DFT results

ordered Hf0.5Zr0.5O2 (Pc), pair made of Ti on the Hf site and Y on the Hf site, polar orthorhombic phase, alternating Hf/Zr (001) layers, charge state -1 by r2SCAN -> net atomic charge from Bader analysis for one O atom 0.9 Å from the center of the defect -1.23 e, net atomic charge from Bader analysis for one O atom 2.2 Å from the center of the defect -1.32 e, net Bader charge of one oxygen atom located 2.5 Å from the center of the defect, for the lower-valued of 2 kinds of site there -1.34 e, O QTAIM charge (single atom, 2.5 Å from the defect centre, higher-valued of 2 site types there) -1.28 e, net atomic charge from Bader analysis for one O atom 2.6 Å from the center of the defect -1.32 e, net atomic charge from Bader analysis for one O atom 2.8 Å from the center of the defect -1.31 e